{"compound": "AgZn₇Al₄", "space_group": "P3̄m1, trigonal", "system": "(011̄4) surface plane", "method": "r2SCAN", "surface energy γ [J/m²]": 0.69}
{"compound": "Ra₂TiO₄", "space_group": "P2₁/c, monoclinic", "system": "(111̄) surface plane", "method": "r2SCAN", "surface energy γ [J/m²]": 0.68}